Simulation summary

At the r2SCAN + T-matrix and Boltzmann transport level, Ga<sub>C</sub> in 3C-silicon carbide in F-43m, no. 216 (1 × 10^20 defects per cm^3, each with charge +2 and 3 unpaired electrons, no phonon scattering by free carriers) (remark: this method missed its lab check on dopants that give free carriers; the defect's scattering is probably a little low; leaves out scattering by the defect's spin or reorientation; may not be converged in the phonon mesh) shows a κ<sub>lat</sub>(200 K) of 289 W/(m·K), a κ<sub>lat</sub>(400 K) of 167 W/(m·K) and a κ<sub>lat</sub>(600 K) of 121 W/(m·K).